DFT results

Zn4STe3 (P3m1) was studied in PET-OMat-S (machine-learned potential), where its lowest Γ-point phonon frequency excluding acoustic modes (imaginary reported as negative) equals 32.47 cm-1. Within PET-OMat-S (machine-learned potential), SbP3N4 (Cm) is found to have a lowest Γ-point phonon frequency excluding acoustic modes (imaginary reported as negative) of 42.94 cm-1. Within rVV10, C4H12P10S8 (P-1) (at 2 GPa) is found to have a lowest Γ-point phonon frequency excluding acoustic modes (imaginary reported as negative) of 50.65 cm-1. Ti2SiGeO8 (Pmma) was studied in rigid-ion Morse (force field), where its lowest Γ-point phonon frequency excluding acoustic modes (imaginary reported as negative) equals -78.26 cm-1. AuNi2InSb (P3m1) was studied in GGA-PBEsol, where its lowest Γ-point phonon frequency excluding acoustic modes (imaginary reported as negative) equals 67.75 cm-1. Within MACE-MPA-0 (machine-learned potential), HfMo3Ti2N6 (P3m1) is found to have a lowest Γ-point phonon frequency excluding acoustic modes (imaginary reported as negative) of 64.72 cm-1. HfAgZn2 (Fm-3m) was studied in PET-OMat-S (machine-learned potential), where its lowest Γ-point phonon frequency excluding acoustic modes (imaginary reported as negative) equals 106.4 cm-1. Within PET-OMat-S (machine-learned potential), Pt2PdSi2 (P4/mbm) is found to have a lowest Γ-point phonon frequency excluding acoustic modes (imaginary reported as negative) of 41.50 cm-1. Within HSE, Cu6InSn (P-6m2) is found to have a lowest Γ-point phonon frequency excluding acoustic modes (imaginary reported as negative) of 82.35 cm-1. Within PET-OMat-S (machine-learned potential), LaMn2Sn2 (I4/mmm) is found to have a lowest Γ-point phonon frequency excluding acoustic modes (imaginary reported as negative) of 48.15 cm-1. Cd2Hg2Se3Te (P3m1) was studied in Stillinger-Weber (force field), where its lowest Γ-point phonon frequency excluding acoustic modes (imaginary reported as negative) equals 34.93 cm-1. Within rVV10, C2H6Zn (P21/c) (at 6 GPa) is found to have a lowest Γ-point phonon frequency excluding acoustic modes (imaginary reported as negative) of 78.21 cm-1. CoPd3Ni4 (P4/mmm) was studied in EAM (force field), where its lowest Γ-point phonon frequency excluding acoustic modes (imaginary reported as negative) equals 63.16 cm-1. CS2 (Cmce) was studied in rVV10, where its lowest Γ-point phonon frequency excluding acoustic modes (imaginary reported as negative) equals 42.14 cm-1. Within GGA-PBEsol, NiAgCu2 (P2/m) is found to have a lowest Γ-point phonon frequency excluding acoustic modes (imaginary reported as negative) of 80.80 cm-1. Mg2Zn4SeTe5 (P3m1) was studied in PET-OMat-S (machine-learned potential), where its lowest Γ-point phonon frequency excluding acoustic modes (imaginary reported as negative) equals 22.85 cm-1. Within HSE06+D3, C2H6N4Se2 (P21/c) is found to have a lowest Γ-point phonon frequency excluding acoustic modes (imaginary reported as negative) of 48.92 cm-1. Mn2RhAuSb2 (P-4m2) was studied in MACE-MPA-0 (machine-learned potential), where its lowest Γ-point phonon frequency excluding acoustic modes (imaginary reported as negative) equals 68.37 cm-1. Within GGA-PBEsol, Ca2Ag8BiSb (P-4m2) is found to have a lowest Γ-point phonon frequency excluding acoustic modes (imaginary reported as negative) of 43.74 cm-1. Within PET-OMat-S (machine-learned potential), Ti5Ir4Al (P4/mmm) is found to have a lowest Γ-point phonon frequency excluding acoustic modes (imaginary reported as negative) of 54.68 cm-1. CoPt (P4/nmm) was studied in LDA, where its lowest Γ-point phonon frequency excluding acoustic modes (imaginary reported as negative) equals 92.49 cm-1. Pd2TeSe6 (P-31m) was studied in optB88-vdW, where its lowest Γ-point phonon frequency excluding acoustic modes (imaginary reported as negative) equals 58.66 cm-1. PdIn2 (I4/mcm) was studied in HSE12s, where its lowest Γ-point phonon frequency excluding acoustic modes (imaginary reported as negative) equals 77.43 cm-1. TaWCN (P3m1) was studied in PET-MAD-S 1.6 (machine-learned potential) (remark: doubtful: it relaxed to a cell whose proportions differ from the given one's by over 8%), where its lowest Γ-point phonon frequency excluding acoustic modes (imaginary reported as negative) equals 79.87 cm-1. Within MACE-MPA-0 (machine-learned potential), WAu2Ni2 (C2/m) is found to have a lowest Γ-point phonon frequency excluding acoustic modes (imaginary reported as negative) of 80.59 cm-1. Within GGA-PBEsol, HfIn2F8 (C2/m) is found to have a lowest Γ-point phonon frequency excluding acoustic modes (imaginary reported as negative) of 35.90 cm-1, a one-third of the trace of the high-frequency dielectric tensor of 2.589 and a long-wavelength index of refraction (isotropic average) of 1.609. IrNi3Cu6Al2 (P3m1) was studied in PET-OMat-S (machine-learned potential), where its lowest Γ-point phonon frequency excluding acoustic modes (imaginary reported as negative) equals 54.86 cm-1. Rb3NbTe4 (I-43m) was studied in MACE-MPA-0 (machine-learned potential), where its lowest Γ-point phonon frequency excluding acoustic modes (imaginary reported as negative) equals 35.69 cm-1. BaBi2S6 (P-31m) was studied in MACE-MPA-0 (machine-learned potential), where its lowest Γ-point phonon frequency excluding acoustic modes (imaginary reported as negative) equals -54.79 cm-1. C2H9N11O8 (C2/c) (at 1.5 GPa) was studied in r²SCAN+D3(BJ), where its lowest Γ-point phonon frequency excluding acoustic modes (imaginary reported as negative) equals 46.22 cm-1. Within MACE-MPA-0+D3(BJ) (machine-learned potential), Hg2Zn4S3Se3 (P3m1) is found to have a lowest Γ-point phonon frequency excluding acoustic modes (imaginary reported as negative) of 18.95 cm-1. V15Nb (Cmmm) was studied in PET-OMat-S (machine-learned potential), where its lowest Γ-point phonon frequency excluding acoustic modes (imaginary reported as negative) equals 81.02 cm-1.